DFT results

According to SevenNet-0 (machine-learned potential), TiVC2 (titanium vanadium carbide) (R3m, No. 160) has a bulk modulus of 281 GPa.
According to PBEsol, the Y-Ag-Au-In compound Y3AgAuIn (I4/mmm, No. 139) has a bulk modulus of 78 GPa.